Computed values

We ran r2SCAN on N incorporated on the O sublattice in tetragonal TiPbO3 (on the 2c site with 2 Ti neighbours at a mean 1.97 Å) (remark: the spin is unsure) and found that its unpaired-electron count n_unp at a net charge of +5 is 0.0. We ran r2SCAN+rVV10 on vanadium incorporated on the Al sublattice in AlSb and found that its unpaired-electron count n_unp at a net charge of 0 is 2, its unpaired-electron count n_unp at a net charge of -1 is 3, its V local moment for q = 0 (PAW sphere) is 2.13 μ_B and its V local moment for q = -1 (PAW sphere) is 2.48 μ_B. We ran r2SCAN on Cr incorporated on the Al sublattice in Al8SbAs7 (space group F-43m, no. 216) (an ordered alloy, on the 16e site with 3 As + 1 Sb neighbours at a mean 2.49 Å) and found that its unpaired-electron count n_unp at a net charge of +1 is 2, its unpaired-electron count n_unp at a net charge of 0 is 3, its unpaired-electron count n_unp at a net charge of -1 is 4, its Cr local moment for q = +1 (PAW sphere) is 2.69 μ_B, its Cr local moment for q = 0 (PAW sphere) is 3.00 μ_B and its Cr local moment for q = -1 (PAW sphere) is 3.31 μ_B. We ran r2SCAN+rVV10 on Pd incorporated on the Mg sublattice in CdMg3Te4 (space group P-43m, no. 215) (an ordered alloy) (remark: the spin is unsure) and found that its unpaired-electron count n_unp at a net charge of -1 is 1, its unpaired-electron count n_unp at a net charge of -2 is 0.0 and its Pd local moment for q = -1 (PAW sphere) is 0.51 μ_B.